When Ga3 Ru1 (space group P4₂/mnm, tetragonal) is calculated with DFT-LDA, the formation enthalpy is -0.39 eV/atom.